Nb3Rh2Pb2 [No. 139] | r2SCAN+rVV10 | formation energy from the elements: -0.1 eV/atom
TlPb2BrCl6 [P21/c] | r2SCAN+rVV10 | ρ_calc: 5.54 g/cm^3 | energy relative to the most stable decomposition products: 51 meV/atom | cohesive energy per atom: 2.95 eV/atom
Ruddlesden-Popper Sr2HfO4 | r2SCAN | bulk modulus B0: 133 GPa
RbKZrO3 [No. 9] | r2SCAN+rVV10 | net magnetization: 0.0 Bohr magnetons per atom
V3Zn2Ga2Al5 [No. 123] | r2SCAN | ρ_calc: 5.45 g/cm^3 | energy relative to the most stable decomposition products: 4 meV/atom | cohesive energy per atom: 3.65 eV/atom | electronic density of states at the Fermi level N(EF): 0.29 per eV per atom
BaTh3Ag2Ge4 [No. 166] | r2SCAN | computed band gap: 0.0 eV
zircon ScVO4 | r2SCAN+rVV10 | net magnetization: 0.0 Bohr magnetons per atom
TiN: the TiN(001) surface with 3 Al added and 1 N removed, structure 77db0d | PBEsol | energy referenced to the starting point: 0.63 eV